compound  space group  theory  result
CrO(SO₄)  C2/c  r²SCAN+U  density 3.50 g/cm³; states at Fermi level 0.092 per eV per atom
TlAlTe₂  I4/mcm  DFT (r2SCAN)  density 6.31 g/cm³; cohesive energy 3.12 eV/atom
AuTaO₄  C2/c  DFT (r2SCAN)  volume 13.5 Å³ per atom
Sc₂Ti₅B₈O₂  Immm  DFT (r2SCAN)  energy of formation -1.54 eV per atom